Computed values

Formula & Space group & Case & Functional & Remark & Result \\
\hline
HfWVC3 & P-3m1 & P-3m1 order with 33% unlike pairs & RPBE & doubtful: it includes the strain energy of another functional's geometry & energy relative to the P3m1 ordering 4.847 meV/atom \\
Hf1 Mo1 O8 Ti1 Zr1 & P2, no. 3 & - & GGA-PBEsol & - & D(E) averaged from about 0.4 eV below to about 0.4 eV above E$_{F}$ 0.321 states/eV per atom; spin polarization near the Fermi level 79.82 %; maximum atom-resolved spin moment 1.421 μB \\
RuIr & P-6m2 & -1.2% biaxial strain in the (0001) plane & GGA-PBEsol & doubtful & strain energy per atom 8.905 meV/atom \\
ordered Ga$_{0.75}$Al$_{0.25}$N & R$\bar{3}$m, no. 166 & -0.75% biaxial strain in the (0001) plane & PET-OMat-S (machine-learned potential) & - & V/N 9.3 A^3/atom \\